HSE06-D3(BJ)//r2SCAN+rVV10 gives the reaction Si-H* + Si2H6 → Si-SiH2(SiH3)* + H2 on Si(110), with one H on each top Si atom (1.25 nm² cell) (remark: r2SCAN+rVV10 missed its lab check on barriers) an activation energy E_a referenced to the adsorbed state of 2.52 eV and a saddle-point energy relative to the isolated reactants of 2.18 eV. HSE06-D3(BJ)//r2SCAN+rVV10 gives the etch step (*O)SiF3 + CF2(g) → SiF3-CF2-*O (CF2 inserting into the Si-O back bond; once the site has reacted with 2 HF) on amorphous SiO2 with a surface OH concentration of 4.1 × 10¹⁴ cm⁻² (at a site where one Si atom starts bonded to F at 1.56, F at 1.57, F at 1.57, O at 1.60 Å, 1.45 nm² cell) (remark: r2SCAN+rVV10 missed its lab check on barriers; one patch of a glass that a learned potential made; one site of one small amorphous model; the surface is metastable, as it has a lower form) an activation energy E_a, referenced to the adsorbed state of 0.69 eV, a ΔE_TS (relative to the separated reactants) of 0.30 eV and a reverse barrier of 1.17 eV.